Relaxed structures from a DFT study of the reaction MoF6* → MoF5* + F* on Si-terminated Mo3Si(110) precovered with 14.8 F per nm²

They can include metastable forms and reference structures, such as a clean host or a free molecule. Learned potentials proposed many of the starting structures, and made any amorphous part.

A slab (F20Mo48Si24), relaxed in rev-vdW-DF2 with the first 32 atoms held:
92
Lattice="11.9807 0 0 -3.9936 11.2955 0 0 0 27.5" pbc="T T F"
Si 5.99 0 6
Si 9.984 1.412 6
Si 1.997 2.824 6
Si 5.99 4.236 6
Si -1.997 5.648 6
Si 1.997 7.06 6
Si 5.99 8.472 6
Si -1.997 9.884 6
Mo 0.499 0.706 6.865
Mo 3.494 0.706 6.865
Mo -0.499 3.53 6.865
Mo 8.486 3.53 6.865
Mo 4.493 6.354 6.865
Mo 7.488 6.354 6.865
Mo 0.499 9.178 6.865
Mo 3.494 9.178 6.865
Mo 7.987 0.706 7.729
Mo 5.99 2.118 7.729
Mo 3.994 3.53 7.729
Mo 1.997 4.942 7.729
Mo 0 6.354 7.729
Mo -1.997 7.766 7.729
Mo 7.987 9.178 7.729
Mo 5.99 10.589 7.729
Mo 1.498 2.118 8.594
Mo 10.483 2.118 8.594
Mo 6.489 4.942 8.594
Mo 9.485 4.942 8.594
Mo 2.496 7.766 8.594
Mo 5.491 7.766 8.594
Mo -1.498 10.589 8.594
Mo 1.498 10.589 8.594
Si 4.015 1.421 9.407
Si 7.97 2.819 9.42
Si -0.007 4.264 9.42
Si 3.996 5.657 9.44
Si 8.017 7.069 9.421
Si -0.007 8.458 9.411
Si 3.987 9.905 9.425
Si 7.988 11.289 9.428
Mo 2.529 3.6 10.28
Mo 9.471 0.668 10.367
Mo 6.548 0.775 10.374
Mo 5.46 3.499 10.395
Mo 1.49 6.306 10.397
Mo -1.452 6.47 10.414
Mo -2.562 9.137 10.409
Mo 6.517 9.272 10.414
Mo 9.954 3.522 11.039
Mo 1.984 0.75 11.067
Mo 6.011 6.423 11.057
Mo 4.067 7.801 11.103
Mo 2.001 9.142 11.127
Mo -0.056 10.569 11.064
Mo -0.004 2.139 11.164
Mo 7.949 4.917 11.171
Mo 4.371 1.981 11.965
Mo 7.676 2.157 12.028
Mo 0.455 4.753 11.978
Mo 3.527 4.982 11.977
Mo 8.277 7.655 12.007
Mo -0.342 7.987 12.019
Mo 4.337 10.581 12.019
Mo 7.617 10.782 12.011
Si 9.909 5.59 12.71
Si 1.738 11.122 12.7
Si 2.037 2.862 12.76
Si 5.548 8.12 13.213
Si 6.691 4.588 13.343
Si 2.274 7.684 13.264
Si -1.44 10.511 13.271
F 8.115 0.726 13.511
Si 10.999 2.027 13.512
F 5.031 4.612 13.667
F 7.187 8.448 13.706
F 2.86 6.173 13.763
F 9.328 6.772 13.812
F 0.698 7.196 13.78
F -3.055 10.398 13.782
F 10.729 0.408 13.889
F 6.816 2.989 13.909
F -0.932 5.067 13.865
F -1.126 8.947 13.86
F 5.093 9.623 13.864
F 9.584 2.702 13.958
F 2.451 2.64 14.322
F 1.789 11.177 14.308
F 3.095 0.04 14.529
F 5.216 7.229 14.502
F 2.64 8.516 14.581
F 7.227 5.317 14.661
F -0.094 2.419 14.783
